Calculated properties

We ran r²SCAN on La2ScCrO6 (C2/c) and found that its density is 6.27 g/cc, its decomposition energy ΔE_d (compound minus competing phases) is 18 meV atom⁻¹ and its crystal binding energy relative to isolated atoms is 6.73 eV/atom.